DFT results

- gaseous Mn(allyl)2, name: bis(allyl)manganese: r²SCAN-D4//ωB97X-D3(BJ) (remark: a ground state's spin is unsure) electronic energy of the S = 5/2 state relative to the S = 3/2 state 0.30 eV